Computed values

formula	system	functional	remark	result
non-crystalline In-Zn oxide of metal composition In:Zn = 1:2	O atom (bonded to 2 In and 2 Zn; 2.77 Å from the defect) at interstitial H (charge -1; as H on metal; nearest metals In at 1.9 Å, In at 1.9 Å, In at 3.1 Å, Zn at 3.1 Å and Zn at 3.2 Å)	r2SCAN	such values missed their lab check; a learned potential made the glass; usually not the lowest form at this charge	¹⁷O C_Q 2.73 MHz; η_Q 0.27
the reaction Ru(cyclo[CCHCHCHCH])* → Ru* + cyclo[CCHCHCHCH]* on Ru(10-11)	-	optB88-vdW//rev-vdW-DF2	the same calculation in rev-vdW-DF2 missed its lab check	reaction barrier measured from the adsorbed reactant 0.66 eV